Simulation summary

formula & space group & functional & distance to the next valence band [eV] \\
\hline
C₂H₄N₄O & P2₁/c, monoclinic & r2SCAN+rVV10 & 0.00 \\
Cs₃CdI₅ & Pnma, orthorhombic & r2SCAN+rVV10 & 0.00 \\
KAgZnSe₂ & Cmme, orthorhombic & r2SCAN+rVV10 & 0.72 \\
pyrochlore NaSbO₃ & - & r2SCAN meta-GGA & 0.00 \\